An interstitial carbon atom in zinc-blende GaAs (space group #216) (charge +1, C2v symmetry) was studied in PBEsol at r2SCAN's lattice, where its C–Ga bond length at the defect (64-site supercell, single k-point) equals 1.888 Å.